First-principles data

Ag2GeHgS4 in I-42m, #121, -1% (001) biaxial strain by HSE06 => calculated minimum direct band gap 1.317 eV, strain energy per atom 0.889 meV atom⁻¹, avg. in-plane stress (+ = tension) -0.616 GPa